Calculated properties

r2SCAN meta-GGA predicts that Sc₃Co₂RuSn₃ [P-62m, hexagonal] has a d ln μ/d ln V of the magnetic moment μ of 2.27 and an incompressibility K of 109 GPa. r2SCAN meta-GGA gives Ca₆Si₅N₂ [Pmmn, orthorhombic] an unscreened Drude plasma frequency ħω_p of 2.01 eV, a lowest unscreened intraband plasma energy over electric-field directions of 0.45 eV, a position of the lowest plasmon resonance of 12.27 eV, an absorptance averaged over the solar spectrum in the opaque limit of 66 %, a luminous transmittance of a 10 nm thick film of 41 % and a hyperbolic window width of 0.53 eV. r2SCAN meta-GGA predicts that GdGa [Cmcm] has a C44 of 41.7 GPa, a C55 of 68.4 GPa and a C66 of 38.0 GPa. r2SCAN+rVV10 predicts that Ba₂CdTe₂F₂ [P-4m2, tetragonal] has a m_h* (ab plane) of 0.66 m0 and a hole effective mass along [001] of 47 m0. r2SCAN+rVV10 predicts that K₂MgS₂ [Ibam, orthorhombic] has a K 3p PDOS per atom integrated over occupied states of 6.0, a centroid of the occupied K 3p PDOS (E_VBM = 0) of -13.03 eV, a S 3p PDOS per atom integrated over occupied states of 5.4 and a centroid of the occupied S 3p PDOS (E_VBM = 0) of -1.04 eV. r2SCAN+rVV10 predicts that ordered Hg₀.₅Zn₀.₅Te [Cm, monoclinic] has a m_e* along b of 0.053 m0, an electron effective mass at 12° from [10−1] of 0.056 m0 and an electron effective mass at 23° from [101] of 0.062 m0. r2SCAN meta-GGA gives BaPt₂Cu [R3m, rhombohedral] a Fermi-level density of states of 0.72 per eV per atom. r2SCAN meta-GGA gives Zr₃Ga₇ [C2/m, monoclinic] an unscreened Drude plasma frequency ħω_p of 4.22 eV, a lowest unscreened intraband plasma energy over electric-field directions of 3.94 eV, a position of the lowest plasmon resonance of 15.23 eV, an absorptance averaged over the solar spectrum in the opaque limit of 41 %, a luminous transmittance of a 10 nm thick film of 17 % and a hyperbolic window width of 0.00 eV.